According to B3LYP-D4/C-PCM, the aqueous cleavage of the Si-Si bond of Si(AsH2)(SiH3)(OH)-SiH3 (a cluster model of silicon with arsenic) by F⁻ (3 further explicit waters, etchant at 1 mol/L, associative path) (remark: this method missed its lab check) has a ΔG at 25 °C from the lower to the upper of the two points defining the ωB97M-V barrier of 90.1 kJ/mol.
According to ωB97M-V//ωB97X-D3(BJ), In(CH3)3 + HCl → In(CH3)2Cl + CH4 (gas-phase protonolysis) has a ΔH_rxn at 298 K of -162.7 kJ/mol, a Gibbs free energy of the products relative to the reactants at 100 °C and 1 bar of -156.7 kJ/mol, a Gibbs free energy of the products relative to the reactants at 200 °C and 1 bar of -155.2 kJ/mol, a Gibbs free energy of the products relative to the reactants at 300 °C and 1 bar of -153.4 kJ/mol and a Gibbs free energy of the products relative to the reactants at 400 °C and 1 bar of -151.5 kJ/mol.
According to r²SCAN+rVV10//rev-vdW-DF2, the SiCl(a) → Cl(a) + Si(a) dissociation step on the Si-terminated (112) facet of tetragonal WSi2 (remark: the same calculation in rev-vdW-DF2 missed its lab check) has a forward barrier Ea,fwd, referenced to the adsorbed reactant of 0.39 eV.
At the LAK level, C_i in the Mo(110)/a-SiO2/Mo(110) stack with 1.8 excess O per nm² (in the electrode's outer plane at interface 1, 8.9×10¹³ per cm²) (remark: one site in one model) shows a Q_Bader(C) of -1.53 e.
According to r²SCAN + one-dimensional multiphonon theory with HSE06 coupling, the point defect Pb_Si in beta-N4Si3 (P6_3/m) (net spin 0 μB at charge 0 and 1 μB at charge -1) (remark: one charge is never the lowest (negative U); such values missed their lab check badly, and real capture can be far faster) has a σn(T = 300 K) for direct multiphonon capture of an electron at a defect of charge 0 of 3.5e-18 cm².
According to PBE0-D3(BJ)//ωB97X-D3(BJ), the ligand-exchange pathway from MoO2Br2 + BCl3 to MoO2BrCl + BBrCl2 in the gas phase (remark: not checked against measurements) has a relative enthalpy ΔH of the singlet TS in step 1 of 2 at 298 K (separated reactants as zero) of 33.4 kJ/mol.
At the PBEsol ΔSCF on HSE06 geometries level, an O atom (bonded to 1 Si at 1.68 Å, 1 Zr at 2.06 Å and 1 Hf at 2.26 Å; 2.1 Å from the defect's centre; 0.1 Å into the amorphous SiO2 from the interface) at an O vacancy (charge -1; spin moment 1 μB; 0.3 Å into the orthorhombic Hf0.5Zr0.5O2 from the interface) in a stack of orthorhombic Hf0.5Zr0.5O2(100) on amorphous SiO2 (remark: atoms' shifts narrowly missed their lab check; one small model of the interface; the alloy is an ordered stand-in; the mean of any spin-split line) shows an O 1s CLS vs. the same atom with the defect absent of -0.81 eV.
At the r²SCAN+rVV10 level, the reaction MoO2Cl2 → MoO2Cl* + Cl* on bare tetragonal W2N(001), of the β-Mo2N type (1.46 nm² cell) (remark: the slab has a lower form) shows a dTS(Mo–Cl) of the bond cleaved in the reaction of 3.32 Å, a lower bound on the imaginary frequency of the transition state of 94 cm-1 and a zero-point correction to the activation energy measured from the separated reactants of 0.02 eV.
At the r²SCAN+rVV10//rev-vdW-DF2 level, conversion of one Ru(PF3)5(g) with 15 CH3CH2OH(g) to Ru(s), releasing 15 CH3CHO(g), 5 PH3(g) and 15 HF(g) (remark: this method missed its lab check, putting depositions too far uphill) shows a reaction energy from total electronic energies of 25.93 eV, a Gibbs free energy change at 200 °C for gaseous reactants and products each at 1 bar of 8.85 eV, a Gibbs free energy change at 300 °C for gaseous reactants and products each at 1 bar of 5.92 eV and a Gibbs free energy change at 400 °C for gaseous reactants and products each at 1 bar of 2.99 eV.
At the r²SCAN+rVV10 level, a single Ni adatom on bare AlN(10-10) (remark: this method missed its lab check on metal adatoms; functionals disagree on its spin) shows an adsorption energy relative to the free atom (negative = bound) of -2.839 eV.
According to r²SCAN+rVV10, single Cd atom on unsupported 1H-phase WSe2 monolayer with one W atom removed (where it lands from above) (remark: this method missed its lab check) has a h above the central plane of the sheet of 0.00 Å.
At the PBEsol ΔSCF on r²SCAN+rVV10 geometries level, a C atom (in C12H30HfN3; bonded to 2 H, N, C and Hf) of the adsorbed product of the step O-H* + Hf(NEt2)4 → O-Hf(NEt2)3* + HNEt2 on hydroxylated monoclinic HfO2(-111), with 2.3 terminal OH and 2.3 bridging OH per nm² (coverage 0.76 per nm²) (remark: its lab check passed, but had no case like this; the product may have lower forms) shows an EB(C 1s) (adsorbate-free surface E_vac = 0, calibrated to one experimental line) of 290.66 eV.
According to harmonic transition-state theory on r²SCAN+rVV10//rev-vdW-DF2, the reaction Me-amd* → CH3CNCH3* + CH3N* on Al/Sc-terminated Al3Sc(111) (Me-amd: N,N'-dimethylacetamidinate) (remark: the same calculation in rev-vdW-DF2 missed its lab check on barriers) has a log10 of the forward rate constant in s⁻¹ at 200 °C of 9.8, a log10 of the forward rate constant in s⁻¹ at 300 °C of 10.3, a log10 of the forward rate constant in s⁻¹ at 400 °C of 10.7 and a log10 of the site-normalized backward rate constant in s⁻¹ at unit coverages, 300 °C of 0.8.
At the HSE06 (partly with r²SCAN force constants) + T-matrix and Boltzmann transport level, the point defect Sb_In in InN (charge +2, no free-carrier scattering, averaged over directions) (remark: the same calculation in r2SCAN missed its lab check on dopants that give free carriers; the defect's scattering is probably a little low) shows a defect concentration for a 10% reduction in lattice thermal conductivity at room temperature of 1.4e+19 cm⁻³ and a defect concentration for a 50% reduction in lattice thermal conductivity at room temperature of 2.5e+20 cm⁻³.
According to PBEsol, wurtzite Al0.75Sc0.25N alloyed with Y at 8.33% of the cation sites ((0001) film at +1% biaxial strain, one quasi-random Al32Sc12Y4N48 cell, uniform polarization reversal through the layered hexagonal structure) (remark: the same calculation in r2SCAN+rVV10 missed its lab check; real films switch at far lower fields) has an Ec,int from the path's maximum slope, forward direction of 18.1 MV/cm and an intrinsic Ec from the steepest slope of the path (backward) of 16.9 MV/cm.
At the r²SCAN+rVV10//rev-vdW-DF2 level, the ligand-dissociation step Rh(cyclo[CCH2CH2CHCHCH2CH2CH])* ⟶ Rh* + cyclo[CCH2CH2CHCHCH2CH2CH]* at the Rh(211) surface (remark: the same calculation in rev-vdW-DF2 missed its lab check; DFT didn't follow the whole path; the saddle is mainly another motion than the bond's breaking; the slab's lower magnetic state isn't used) shows a forward barrier Ea,fwd, referenced to the adsorbed reactant of 1.50 eV.
According to ωB97M-V//ωB97X-D3(BJ), the gas-phase dissociation S(OH)(OEt)⁺ → S(OH)⁺ + OEt (remark: not checked against measurements; a structure keeps a stray imaginary mode) has a dissociation energy (T = 0 K) of 3.89 eV.
According to ωB97M-V//ωB97X-D3(BJ), the gas-phase dissociative ionization e⁻ + Ti(OEt)2 → Ti(OEt) + OEt⁺ (rearranged) + 2 e⁻ (remark: not checked against measurements; a ground state's spin is unsure) has a thermochemical threshold at 0 K of 11.13 eV.
At the HSE06 on r²SCAN geometries level, an In atom (bonded to 6 O at 2.04 to 2.30 Å) in amorphous In-Ga-Zn oxide (In:Ga:Zn = 5:1:3) (defect-free, quenched sample 2) (remark: such values missed their lab check, which had only other elements; a learned potential made the glass) shows a ¹¹⁵In quadrupolar coupling constant C_Q of -219 MHz.
At the HSE06 level, the point defect Pd_Si in zincblende GeSi (F-43m) (an ordered alloy, net spin 0 μB at charge 0 and 1 μB at charge -1) (remark: the same atoms are lower as another defect; the spin is unsure; such energies were too low in their lab check) shows a vertical luminescence energy for conduction-band electron capture, initial defect charge 0 of 0.23 eV, a vertical photoionization energy for electron emission from charge state -1 of 0.53 eV, a vertical PL energy, valence band hole captured by the defect at q = -1 of 0.56 eV and a vertical excitation energy from the VBM to the defect level, initial charge state 0 of 0.86 eV.
According to r²SCAN, an O atom (bonded to 2 In and 1 Zn at 1.89 to 2.05 Å) in a-InGaZnO4 (cooling rate 270 K/ps) (defect-free, quenched sample 2) (remark: such values missed their lab check; a learned potential made the glass) has a ¹⁷O quadrupolar coupling constant C_Q of 5.65 MHz and a ηQ of 0.60.
According to LAK on r²SCAN geometries, an In atom (with a share of the trapped electrons; neighbours O at 2.08, 2.13, 2.19, 2.29 and 2.42 Å; nearest metal In at 3.03 Å; 2.13 Å from the defect) at an O vacancy (charge 0; the missing O was bonded to 4 In; nearest metals In at 1.9 Å, In at 2.1 Å, In at 2.2 Å, In at 2.6 Å and In at 3.6 Å) in amorphous indium gallium oxide with an atomic In:Ga ratio of 2:1 (remark: such values missed their lab check, which had only other elements; a learned potential made the glass; it may ionize in a larger cell) has a ¹¹⁵In quadrupolar coupling constant C_Q of -186 MHz and a ηQ of 0.65.
At the B2GP-PLYP-D3(BJ)//ωB97X-D3(BJ) level, the gas-phase ion-pair formation e⁻ + tBuI → tBu⁺ + I⁻ + e⁻ (parent molecule: tert-butyl iodide) (remark: not checked against measurements) shows a thermochemical threshold at 0 K of 6.05 eV.
At the HISS level, regular In-O bond near the a-Al2O3/a-InGaZnO4 interface (3.3 Å into the amorphous InGaZnO4 from interface 2, total charge 0, reaction: In-O + H2O → In-OH + H-O) (remark: one path at one site in one model; may include a change elsewhere in the stack; not checked against measurements) shows a forward energy barrier of 0.50 eV.